Calculated properties

When thermal ALD of Co on Co(0001) from Co(tmeda)Cl2, then O3 (doses: 10 Pa for 2 s then 100 Pa for 10 s, with 5 s purges, tmeda: tetramethylethylenediamine) is calculated with a mean-field microkinetic model on r2SCAN+rVV10//rev-vdW-DF2 (worse than guessing on published processes) (remark: this model missed its lab check; the model has no sink for the precursor's carbon, so any that stays limits growth; no growth of Co, with solid Co3O4 favoured; that may be false, as this functional puts deposition too far uphill), the net areal density of Co atoms added per cycle at 100 °C is 0.00 atoms/nm², the net areal density of Co atoms added per cycle at 200 °C is 0.00 atoms/nm², the net areal density of Co atoms added per cycle at 300 °C is 0.00 atoms/nm² and the net areal density of Co atoms added per cycle at 400 °C is 0.00 atoms/nm².
When thermal AB-cycle ALD of CoSi2 (A = Co2(CO)8, B = SiH3Cl) on Co/Si-terminated CoSi2(110) (doses: 10 Pa for 2 s then 100 Pa for 10 s, with 5 s purges) is calculated with a mean-field microkinetic model on optB88-vdW//rev-vdW-DF2 (worse than guessing on published processes) (remark: this model missed its lab check; growth from the precursor alone may be false; the model has no sink for the precursor's carbon, so any that stays limits growth; some by-products' volatility is assumed; saturation is unsure, as dense layers rebuild the surface; unlimited, CVD-like growth from an endless supply of gas, with solid C favoured; the amount may depend on the film's assumed reach), the net areal density of Co atoms added per cycle at 200 °C is 34 atoms/nm², the net areal density of Si atoms added per cycle at 200 °C is 68 atoms/nm², the net areal density of Co atoms added per cycle at 300 °C is 72 atoms/nm², the net areal density of Si atoms added per cycle at 300 °C is 140 atoms/nm², the net areal density of Co atoms added per cycle at 400 °C is 290 atoms/nm² and the net areal density of Si atoms added per cycle at 400 °C is 580 atoms/nm².